DFT results

Q: What does DFT (r2SCAN) give for a complex of a substitutional nitrogen impurity at the oxygen site and a substitutional arsenic impurity at the silicon site (N_O–As_Si) in alpha-quartz SiO2 (space group P3221) (charge +1, C1 symmetry, atom: the defect's N, with 1 Si and 1 As as neighbours)?
A: The largest eigenvalue of the on-site force-constant matrix (all other atoms held fixed) is 40.7 eV/Å², the second-largest eigenvalue of the single-atom Hessian (all other atoms frozen) is 10.1 eV/Å² and the self-force constant along the softest principal axis with the rest of the lattice frozen is 3.82 eV/Å².